crystal  system  theory  C-Cl bond length [Å]  C-H bond length [Å]  C-C distance [Å]
gaseous CH2ClCH2Cl⁺  doublet, cation of: 1,2-dichloroethane  ωB97X-D3(BJ)  1.813  1.089  1.515